First-principles data

formula  system  method  remark  shortest bond length O-Zr [Å]  longest bond length O-Zr [Å]  bond length O-Si (to the adsorbate) [Å]
pristine (-111) facet of m-ZrO2  surface O atom (bonded to 2 Zr, and to Si of the adsorbate; 0.1 Å above the adsorbate-free surface's top heavy atom) beside reacted SiF4 (split into F3Si (on O and Zr) and F (on Zr)), areal coverage of 0.75 per square nanometer  r2SCAN+rVV10  other products may be lower  2.24  2.28  1.59